DFT results

rhombohedral InGa5AlP7 in R3m by hybrid DFT (HSE06) => mean electron effective mass 0.37 m_e
monoclinic SnSi4O9 in C2 by hybrid DFT (HSE06) (remark: doubtful) => mean electron effective mass 1.40 m_e
MgZn2Se3 in P31m by mBJ => mean electron effective mass 0.22 m_e
monoclinic HfSn2GeO8 in P2/m by DFT (r2SCAN) => mean electron effective mass 0.28 m_e
Ba2MgTeO6 in Fm-3m by DFT-PBEsol => mean electron effective mass 0.34 m_e
Ba3SeTe2 in Immm by DFT (r2SCAN) (remark: doubtful) => mean electron effective mass 0.41 m_e
tetragonal MgZnGe2As4 in I-4 by DFT (LDA) (remark: doubtful: the gap is so narrow that the bands may be inverted) => mean electron effective mass 0.03 m_e
GdInO3 in R-3c by PBEsol+SOC => mean electron effective mass 0.39 m_e
trigonal KLiBe2Sb2 in P-3m1 by DFT (r2SCAN) => mean electron effective mass 0.38 m_e
trigonal BaMg5P4 in P-3m1 by DFT (LDA) => mean electron effective mass 0.40 m_e
monoclinic Cs4Si2AsP3 in Cm by r2SCAN+D4 => mean electron effective mass 0.57 m_e
trigonal ZrPb2S5Se in P3m1 by HSE06+D3(BJ) => mean electron effective mass 0.46 m_e
triclinic LaSeO3F in P-1 by mBEEF (remark: doubtful) => mean electron effective mass 3.15 m_e
rhombohedral SiGe9 in R3m by hybrid DFT (HSE06) (remark: doubtful) => mean electron effective mass 0.07 m_e
InGa2AlP3Sb in Cm by r2SCAN+D3(BJ) => mean electron effective mass 0.16 m_e
tetragonal Cd2AsBr in I-42d by r2SCAN-L => mean electron effective mass 0.10 m_e
tetragonal Cs3RbN6I2 in P4 by DFT-PBEsol (remark: doubtful) => mean electron effective mass 0.66 m_e
triclinic K2Sn2Se5S in P1 by r2SCAN+D3(BJ) => mean electron effective mass 0.51 m_e
orthorhombic KCa2TaO5 in Immm by DFT (r2SCAN) => mean electron effective mass 1.20 m_e
trigonal Sr3S2Se in P-3m1 by DFT-PBEsol => mean electron effective mass 0.39 m_e
LaZnAsO in R-3m by BLYP => mean electron effective mass 0.15 m_e
monoclinic Cu2CdGeS3Se in Cm by DFT (LDA) (remark: doubtful: the gap is so narrow that the bands may be inverted) => mean electron effective mass 0.06 m_e
orthorhombic In2Al2AsSb3 in Pmm2 by DFT (r2SCAN) (remark: doubtful) => mean electron effective mass 0.07 m_e
orthorhombic Ga5P3As2 in Imm2 by DFT (LDA) => mean electron effective mass 0.07 m_e